[BEEF-vdW] In2NAs (Pmc2_1, #26), (110) surface, thickness t = 6.7 Å: electron affinity = 4.5 eV